Calculated properties

| compound | theory | remark | work of separation to the crystal's plain, relaxed faces [J/m²] | work of cleaving the perfect crystal on the boundary's planes [J/m²] |
|---|---|---|---|---|
| the Σ67 (972)[-111] symmetric tilt grain boundary in bcc Mo | r²SCAN | not checked against measurements | 4.40 | 6.42 |